r2SCAN-D4//ωB97X-D3(BJ) gives the product adduct in the gas-phase ligand-exchange reaction of InF$_{3}$ with Si$_{2}$H$_{6}$ to give InHF$_{2}$ and SiH$_{3}$SiH$_{2}$F (S = 0) (remark: not checked against measurements) a relative enthalpy ΔH at 298 K (isolated reactants taken as zero) of -159.2 kJ mol⁻¹.
PBE0-D3(BJ)//ωB97X-D3(BJ) gives the reactant complex of the gas-phase oxidative addition Rh(acac) + HCl → RhH(acac)Cl (triplet; acac: acetylacetonate) (remark: not checked against measurements; a ground state's spin is unsure) a relative enthalpy ΔH at 298 K (isolated reactants taken as zero) of -57.8 kJ mol⁻¹.
r2SCAN-D4//ωB97X-D3(BJ) predicts that the reactant complex of the gas-phase reaction MoH2Cp2 + Si(OH)(NH2)3 → MoH2(OSi(NH2)3)Cp + CpH (singlet; second reactant: a molecular model of a silanol on nitride; surface modeled: silicon nitride) (remark: not checked against measurements) has a relative enthalpy ΔH at 298 K (isolated reactants taken as zero) of -36.4 kJ mol⁻¹.
PBE0-D3(BJ)//ωB97X-D3(BJ) predicts that the pre-reaction complex of the gas-phase protolysis RuOF$_{4}$ + N$_{2}$H$_{4}$ → RuO(NH$_{2}$NH)F$_{3}$ + HF (S = 0) (remark: not checked against measurements; spin-contaminated) has a relative enthalpy ΔH at 298 K (isolated reactants taken as zero) of -103.0 kJ mol⁻¹.